[SOGGA11] NaAgIn2Te4 (I-42m), Ge substituting for In, 1 in 8: calculated largest Eg near the Fermi energy = 0.399 eV, calculated HOMO-LUMO energy gap ΔEHL = 0.000 eV
[DFT (PBEsol)] BaCuP2O7 (P-1), neutral O vacancy (site 6 of 7), 44-atom cell: largest local magnetic moment (spin contribution) = 0.657 Bohr magnetons
[hybrid DFT (HSE06)] tetragonal PtAuCuIn (I4̄m2), (100) slab, 4.0 Å slab (remark: doubtful): work function = 4.42 eV
[PET-OMat-S (machine-learned potential)] triclinic Ta₂Nb₂As₃P₅ (P1): E_f = -0.55 eV/atom
[DFT (PBEsol)] Al8C3N4 (R-3m), B substituting for C (6-fold site), 1 in 9: average DOS within approximately ±0.4 eV of the Fermi level = 0.074 states/eV per atom
[DFT (LDA)] hexagonal K₆MnTe₄ (P6₃mc), Fe_Mn center, on 1 of 4 sublattice sites: total magnetization of the cell = 19 Bohr magnetons, largest local magnetic moment (spin contribution) = 4.048 Bohr magnetons
[MACE-MPA-0 (machine-learned potential)] monoclinic MgZn₂HgSeTe₃ (Pm): atomic volume = 31.0 A^3/atom
[hybrid DFT (HSE06)] fergusonite LuNbO4 (C2/c), Mn substituting for Nb, 12.5% Mn: lattice constant a = 7.021 Å, b-axis length = 10.89 Å, lattice constant c = 5.035 Å, average bond length at the dopant site (4 nearest neighbors) = 1.701 Å, change in average atomic volume = -0.268 %
[PET-OMat-S (machine-learned potential)] Mg2AuSn (P4/mmm): atomic volume = 21.1 A^3/atom
[DFT (PBEsol)] Pt8Cu (I4/mmm), Ni substituting for Pt (next to 2 Cu and 10 Pt), 6.25% Ni: average DOS within approximately ±0.4 eV of the Fermi level = 1.349 states/eV per atom, spin polarization P close to the Fermi level = -5.31 %, total magnetization of the cell = 0.840 Bohr magnetons, largest local magnetic moment (spin contribution) = 0.479 Bohr magnetons
[r2SCAN+rVV10] Pd9Ni2Te (P4/mmm) (remark: doubtful: the run may have ended in a false, metastable or unconverged electronic or spin state): average DOS within approximately ±0.4 eV of the Fermi level = 1.099 states/eV per atom, spin polarization P close to the Fermi level = -43.28 %, largest local magnetic moment (spin contribution) = 1.051 Bohr magnetons
[DFT (r2SCAN)] ZrCu2Zn10 (P-1): average DOS within approximately ±0.4 eV of the Fermi level = 0.267 states/eV per atom